Calculated properties

We ran PBEsol on HSE06 geometries on Al substituting for Sn (Al_{Sn}) in cassiterite (tin dioxide) (charge +1, spin 1, about C1 symmetry, nucleus: Sn with 6 O at 2.06 to 2.09 Å, 3.68 Å from the atom with the most spin) (remark: not a gapped ground state in this method; the isotropic part lacks core polarization) and found that its Fermi contact term of the ¹¹⁹Sn hyperfine interaction is 26.6 MHz and its ¹¹⁹Sn dipolar hyperfine coupling T (A∥ = a_iso + 2T) is -0.20 MHz.